Computed values

## calcium scandium oxide (Ca$_2$ScO$_3$) (Immm)
PBEsol results
energy of formation: -3.0 eV per atom

## PtAg3 (Pm-3m)
PET-MAD-S 1.6 (machine-learned potential) results
energy of formation: 0.0 eV per atom